Simulation summary

HSE06 gives Nb2NiSi2 (space group #127) a c33 of 293.0 GPa, a c44 of 160.7 GPa, a Poisson's ratio (Voigt–Reuss–Hill average) of 0.276, a polycrystalline longitudinal sound velocity of 7.082 km s⁻¹, a transverse wave speed cT in a polycrystalline solid of 3.942 km s⁻¹ and a Debye temperature from elastic wave velocities of 539.8 K.

PBEsol gives RbInO2 (space group #160) a c33 of 186.4 GPa, a c44 of 24.31 GPa, a Poisson's ratio (Voigt–Reuss–Hill average) of 0.304, a polycrystalline longitudinal sound velocity of 4.854 km s⁻¹, a transverse wave speed cT in a polycrystalline solid of 2.575 km s⁻¹ and a Debye temperature from elastic wave velocities of 344.8 K.

SOGGA gives Hf2Al (space group #189) a c33 of 212.0 GPa, a c44 of 88.66 GPa, a Poisson's ratio (Voigt–Reuss–Hill average) of 0.242, a polycrystalline longitudinal sound velocity of 4.428 km s⁻¹, a transverse wave speed cT in a polycrystalline solid of 2.585 km s⁻¹ and a Debye temperature from elastic wave velocities of 316.1 K.

HISS gives Mn2N (space group P63/mmc) a c33 of 762.2 GPa, a c44 of 181.2 GPa, a Poisson's ratio (Voigt–Reuss–Hill average) of 0.202, a polycrystalline longitudinal sound velocity of 8.360 km s⁻¹, a transverse wave speed cT in a polycrystalline solid of 5.112 km s⁻¹ and a Debye temperature from elastic wave velocities of 820.5 K.

PBEsol predicts that NaPtPS4 (space group #140) has a c33 of 159.4 GPa, a c44 of 8.27 GPa, a maximum phonon frequency at Γ (simulation cell) of 571.5 cm⁻¹, a Poisson's ratio (Voigt–Reuss–Hill average) of 0.262, a polycrystalline longitudinal sound velocity of 3.268 km s⁻¹ and a transverse wave speed cT in a polycrystalline solid of 1.856 km s⁻¹.

HSE06 predicts that PtAl4Sn (space group #123) has a c33 of 139.2 GPa, a c44 of 46.31 GPa, a Poisson's ratio (Voigt–Reuss–Hill average) of 0.313, a polycrystalline longitudinal sound velocity of 4.963 km s⁻¹, a transverse wave speed cT in a polycrystalline solid of 2.587 km s⁻¹ and a Debye temperature from elastic wave velocities of 318.9 K.

HSEsol gives LiSr2AgO4 (space group #123) a c33 of 178.4 GPa, a c44 of 41.60 GPa, a Poisson's ratio (Voigt–Reuss–Hill average) of 0.274, a polycrystalline longitudinal sound velocity of 5.625 km s⁻¹, a transverse wave speed cT in a polycrystalline solid of 3.140 km s⁻¹ and a Debye temperature from elastic wave velocities of 438.5 K.

PBEsol gives CuHfN2 (space group I41/amd) a c33 of 164.2 GPa, a c44 of 70.11 GPa, a Poisson's ratio (Voigt–Reuss–Hill average) of 0.309, a polycrystalline longitudinal sound velocity of 5.529 km s⁻¹, a transverse wave speed cT in a polycrystalline solid of 2.909 km s⁻¹ and a Debye temperature from elastic wave velocities of 432.4 K.

PBEsol predicts that MgAu2ZnGa (space group P3m1) has a c33 of 217.6 GPa, a c44 of 9.77 GPa, a Poisson's ratio (Voigt–Reuss–Hill average) of 0.387, a polycrystalline longitudinal sound velocity of 3.489 km s⁻¹, a transverse wave speed cT in a polycrystalline solid of 1.500 km s⁻¹ and a Debye temperature from elastic wave velocities of 192.5 K.

PBEsol predicts that Ta3ZrVN5 (space group #156) has a c33 of 804.9 GPa, a c44 of 203.1 GPa, a Poisson's ratio (Voigt–Reuss–Hill average) of 0.222, a polycrystalline longitudinal sound velocity of 7.203 km s⁻¹, a transverse wave speed cT in a polycrystalline solid of 4.308 km s⁻¹ and a Debye temperature from elastic wave velocities of 648.9 K.

PBEsol gives CaAuLiGe2 (space group #119) a c33 of 137.6 GPa, a c44 of 41.06 GPa, a Poisson's ratio (Voigt–Reuss–Hill average) of 0.267, a polycrystalline longitudinal sound velocity of 4.176 km s⁻¹, a transverse wave speed cT in a polycrystalline solid of 2.355 km s⁻¹ and a Debye temperature from elastic wave velocities of 292.8 K.

LDA predicts that MgAg2SiS4 (space group #121) has a c33 of 92.18 GPa, a c44 of 24.99 GPa, a Poisson's ratio (Voigt–Reuss–Hill average) of 0.385, a polycrystalline longitudinal sound velocity of 4.997 km s⁻¹, a transverse wave speed cT in a polycrystalline solid of 2.165 km s⁻¹ and a Debye temperature from elastic wave velocities of 266.3 K.